Computed values

When NaClF2 [C2/m] is calculated with r²SCAN, the shear modulus is 8.3 GPa and the Young's modulus is 23 GPa.

We ran GGA-PBE on CeNi4B [P6/mmm] and found that its shear modulus is 72 GPa and its Young's modulus is 188 GPa.